One He atom in densified amorphous SiO₂ network (at the migration bottleneck of one glass model, inside a ring with 10 Si and 10 O members, centred 1.9 Å from the nearest atom before gas insertion, tightest contact 2.16 Å from guest He to host O) was studied in r2SCAN+rVV10 (remark: not checked against measurements; the glass is a bond-switching model), where its barrier to permeation (highest point of the easiest path through the glass, relative to the free gas) equals 0.49 eV, its barrier to diffusion (highest point of the easiest path through the glass, relative to the lowest site) equals 0.52 eV and its zero-point correction to the barrier to permeation equals 0.05 eV.